Computed values

formula & symmetry & theory & density of states within about 0.2 eV of the Fermi energy [states/eV per atom] & average Fermi velocity [10⁵ m/s] & direction-averaged Drude plasma frequency [eV] & basal-plane Drude plasma energy ħω_p [eV] & ħω_p,c [eV] & ρ$_{0λ}$ averaged over transport directions [10⁻¹⁶ Ω m²] \\
\hline
W$_2$Ti & I4/mmm & DFT (PBEsol) & 0.940 & 4.453 & 6.412 & 7.129 & 4.661 & 6.613 \\